Calculated properties

LAK on r²SCAN geometries gives an O atom (bonded to 2 In and 1 Ga; 3.06 Å from the defect) at an O vacancy holding one H (charge +1; as H on metal; the missing O was bonded to 4 In; nearest metals In at 2.2 Å, In at 2.2 Å, In at 2.5 Å, In at 2.6 Å and Ga at 3.6 Å) in amorphous In-Ga-O with In:Ga = 2:1 (remark: such values missed their lab check; a learned potential made the glass; the sign means little, as η is near 1) a ¹⁷O C_Q of -3.70 MHz.
PBEsol ΔSCF on r²SCAN+rVV10 geometries predicts that an F atom (bonded to Xe) of intact adsorbed XeF2 on non-crystalline HfO2 carrying 6.7 fluorine atoms per nm² of surface (adsorbate coverage of 0.84 per nm²) (remark: its lab check passed, but had no case like this; one small patch, and a learned potential made the glass; the surface is metastable, as it has a lower form; at best metastable, as a reacted form is lower; less sure, as electrons probably drifted into a level that the hole pulls down) has a F 1s core ionization energy (relative to the vacuum level of the surface with no adsorbate, calibrated using one experimental peak) of 690.75 eV.
r²SCAN with half a core hole predicts that an O atom (neighbours Ga at 1.81 Å (which has 4 O), Zn at 1.95 Å (4 O), Zn at 1.95 Å (4 O)) in amorphous In-Ga-Zn-O (In:Ga:Zn = 1:1:4) (defect-free quenched configuration #5, spectral broadening 1 eV, measured ZnO peak used as the energy calibration standard) (remark: not checked against measurements; a learned potential made the glass) has an O K-edge XAS peak cross-section (1st of 2 peaks) of 1.32 Mb and an O K-edge XAS peak cross-section (peak 2 of 2) of 0.64 Mb.
DD-PBE0 on HSE06 geometries gives Ag on Si's site in zinc-blende SiGe (F-43m) (an ordered alloy, charge 0, spin 1/2, about Cs symmetry, nucleus: Si with 4 Ge at 2.36 to 2.40 Å, 4.78 Å from the atom with the most spin) (remark: not the lowest state that a search found; not HSE06's ground state; may be spin-contaminated; sensitive to the k-mesh; rough, as it's sensitive to the k-mesh; the isotropic part lacks core polarization) a ²⁹Si Fermi contact term of 11.1 MHz and an axial spin-dipolar term b of the ²⁹Si A-tensor (A∥ = a_iso + 2b) of 2.57 MHz.
r²SCAN ΔSCF gives Mg replacing Al adjacent to Ca replacing La in rhombohedral perovskite LaAlO3 (charge 0, atom: Ca with 10 O at 2.32 to 2.93 Å, part of the defect) (remark: such values missed their lab check, which had only other elements) a ΔEB(Ca 2p) relative to Ca_La (q = -1) of -0.27 eV, an initial-state component of the Ca 2p XPS chemical shift, referenced to calcium substituting for lanthanum in the -1 charge state of -0.33 eV and a Ca 2p XPS shift due to final-state effects (referenced to calcium substituting for lanthanum in the -1 charge state) of 0.06 eV.
binary-encounter-Bethe (BEB) theory on G0W0 levels//ωB97X-D3(BJ) predicts that gaseous SiMe2I (name: iododimethylsilicon) (remark: this method missed its lab check) has a total electron-impact ionization cross section at the peak of 15.8 Å².
DFT (r2SCAN) predicts that an O atom (bonded to 4 In; 3.11 Å from the defect) at interstitial H (charge +1; as a hydroxyl; nearest metals Zn at 2.4 Å, In at 2.6 Å, Zn at 2.7 Å, In at 2.7 Å and In at 2.8 Å) in amorphous In-Zn oxide (In:Zn = 5:1) (remark: such values missed their lab check; a learned potential made the glass) has a ¹⁷O C_Q of 3.60 MHz and an asymmetry parameter η of the electric field gradient tensor of 0.40.
HSE06 on r²SCAN geometries gives an O atom (bonded to 3 In and 1 Ga; to 2 In and 1 Ga without the defect; 3.54 Å from the defect) at an O vacancy holding two H (charge 0; as one H on metal and a hydroxyl; the missing O was bonded to 3 In; nearest metals In at 2.0 Å, In at 2.2 Å, In at 2.3 Å, Zn at 3.0 Å and In at 3.2 Å) in amorphous InGaZnO4 (remark: such values missed their lab check; a learned potential made the glass; includes a lasting rearrangement of the glass) a ¹⁷O C_Q of -2.54 MHz.
HISS gives As replacing O in bixbyite In2O3 (Ia-3) (net magnetization 0 μB (q = +5), 1 μB (q = +4), metastable geometry for q = +5) (remark: it has rearranged away from the named sites; one charge is never the lowest (negative U); an unsure charge correction; this method missed its lab check) an ε(4+/5+) − Ev of 2.20 eV and an Ec − ε(4+/5+) of 1.35 eV.
r²SCAN on r²SCAN+rVV10 geometries gives the reaction Ti-O + NH3 → Ti-NH2 + H-O of one molecule with one Ti-O bond in SrTiO3 (amorphous) (on average for 3 bonds taken as representative) (remark: the same calculation in r2SCAN+rVV10 missed its lab check on reaction energies; a learned potential made the glass; the search is unsure in glasses with a metal; at some sites the attacked bond doesn't fully break) a reaction energy ΔE referenced to the isolated molecule and the bare glass, negative if favorable of 1.51 eV.
optB88-vdW on rev-vdW-DF2 geometries gives an ordered monolayer of the thiol C6HF5S (R-SH → RS* + ½ H2, R = pentafluorophenyl) on bare Cu(100) surface (molecules packed at 2.63 per nm², 1 to a cell) (remark: not checked against measurements; without the metal adatoms that real thiolates bind) a per-molecule reaction energy ΔEr (from the uncoated surface and gaseous reactant, ΔEr < 0 favorable) of -1.68 eV.
DFT (r2SCAN) gives a Ge dangling bond (backed by two O and one Ge) with B in place of the Ge near the interface of GeO2 on Ge(001) (model 2) (in the amorphous GeO2, 1.2 Å away from interface 1) (remark: one site in one model; one charge is only metastable; a nearby site is lower; a lower state of another sort isn't counted; the same calculation in HSE06 missed its lab check) an ε(+2/+1) − E_VBM, Ge of -0.53 eV, an ε(+2/0) − E_VBM, Ge of -0.90 eV and an ε(+1/0) − E_VBM, Ge of -1.28 eV.